First-principles data

With r2SCAN's harmonic phonons, we obtain for Mg2AlGe2P5 in C2221 a zero-point shift of the gap at a fixed lattice, with r2SCAN's phonons of -92 meV and a shift of the gap at 300 K at a fixed lattice, with r2SCAN's phonons of -159 meV.